Computed values

atomic N adsorbed on α-cristobalite SiO2(101) with 4.9 Cl per nm², areal density of adsorbates: 0.61 nm⁻² / r²SCAN+rVV10 (remark: at best metastable, as a reacted form is lower in r2SCAN+rVV10) / shortest nonbonded distance from adsorbate N to surface Cl 3.32 Å